Simulation summary

## Mg-doped Σ9 (114)[1-10] symmetric tilt grain boundary of fcc Rh, substitutional solute on the Rh sublattice at the boundary plane, 1.23 nm²/solute
DFT (r2SCAN) results
remark: this method missed its lab check
impurity segregation energy with respect to the substitutional position in bulk Rh (negative = attractive): -0.22 eV